First-principles data

ZrN [Fm-3m], vacancy-mediated migration of Ca, substituting for Zr, as a complex with a vacant Zr site | PBEsol on r2SCAN geometries (remark: the same calculation in r2SCAN missed its lab check) | Ea for diffusion at constant cv 4.59 eV
ordered Ga0.875Al0.125As [F-43m], K dopant on an Al site, ordered alloy, at the chemical-potential limit that minimizes the defect formation energy, μ_K = -1.08 eV and μ_Al = -1.06 eV referenced to the elements | r2SCAN with HSE06 band edges (remark: not converged with the cell's size; the defect may not keep this charge in a larger cell; not checked against measurements) | defect formation energy at the valence band maximum (q = +1) 3.84 eV